compound & symmetry & theory & result \\
\hline
VNiPd & Imm2 & r2SCAN & field gradient Vzz (V) -1.25 ×10²¹ V/m²; field gradient's asymmetry (V) 0.50; quadrupole coupling size (V) 1.58 MHz; highest NQR line (V) 0.329 MHz; field gradient Vzz (Ni) 2.87 ×10²¹ V/m²; field gradient's asymmetry (Ni) 0.51 \\
Pd5Ga & Cmmm & r2SCAN & mean interband ε2 from 800 to 2500 nm 49 \\
Sr2Ag3Au2 & C2/m & r2SCAN & nearest neighbours (Ag–Au) 2.85 Å; nearest neighbours (Ag–Ag) 2.86 Å; nearest neighbours (Sr–Au) 3.14 Å \\
ReF5 & C2/c & r²SCAN+rVV10 & electrons per atom (filled shells, Re 5d) 4.0; band centre from the valence band top (filled shells, Re 5d) -4.80 eV; electrons per atom (filled shells, F 2p) 5.4; band centre from the valence band top (filled shells, F 2p) -5.05 eV \\
Fr2US3 & C2/m & r²SCAN+rVV10 & hole mass (along a) 2.0 m_e; hole mass (normal to the ab plane) 33 m_e \\
CsKSnO3 & Cmcm & r2SCAN & electron mass (along c) 0.36 m_e; electron mass (along b) 0.45 m_e; electron mass (along a) 0.54 m_e \\
C6H11Cl2N3O10 & P-1 & HSE06 & calculated band gap 4.70 eV \\
MgMnTi(PO4)3 & Cc & r²SCAN+U & electrons per atom (filled shells, Mn 3d) 4.8; band centre from the valence band top (filled shells, Mn 3d) -3.85 eV; electrons per atom (filled shells, Ti 3d) 1.9; band centre from the valence band top (filled shells, Ti 3d) -5.08 eV; electrons per atom (filled shells, P 3p) 1.0; band centre from the valence band top (filled shells, P 3p) -6.30 eV \\